{"compound": "4H-SiC", "space_group": "No. 186", "system": "Mg_Si–P_C pair, 4H polytype, charge -1, on the C site with 4 Si at 1.89 Å and the Si site with 4 C at 1.88 to 1.89 Å, atom: Si with 3 C at 1.86 to 1.88 Å and 1 P at 2.12 Å, 2.1 Å from the defect", "method": "HSE06 ΔSCF on r2SCAN geometries", "remark": "such values missed their lab check; the frozen core may make Si's shifts 10 to 20% too large", "silicon 2p core-electron binding energy minus its value at the same site in the defect-free lattice [eV]": -0.46, "ΔEB(Si 2p) relative to the perfect-crystal Si site average [eV]": -0.44}